DFT results

Formula, Space group, Case, Functional, Calculated VBM–CBM gap [eV], expt.
monoclinic Al2 Ga2 In1 Sb5, C2, -, PBEsol, 0.50, -
cristobalite silicon dioxide(100) surface, P41212, 10.1 Å film, PBE0@PBE, 5.14, bulk SiO2 (phase not stated): band gap = 9.0 eV (indirect)